DFT results

With r2SCAN, we obtain for a ZrCuSiAs-type LaZnAsO(100) slab (P4/nmm) (LaZnAsO termination above LaZnAsO) a direction-averaged surface stress (tensile positive) of 0.3 N/m.
With r2SCAN, we obtain for an orthorhombic intermetallic YCoAl2(010) slab (Cmcm) (Y termination above 2 Al) a direction-averaged surface stress (tensile positive) of 0.3 N/m.
Calculations on an orthorhombic europium(II) borohydride(010) slab (Pbcn) (2 H termination above Eu) with r2SCAN yield a direction-averaged surface stress (tensile positive) of -0.3 N/m.
Calculations on a tetragonal lutetium cobalt germanide LuCo2Ge2(101) slab (I4/mmm) (a half-occupied layer of Lu termination above Co) with r2SCAN yield a direction-averaged surface stress (tensile positive) of 0.3 N/m.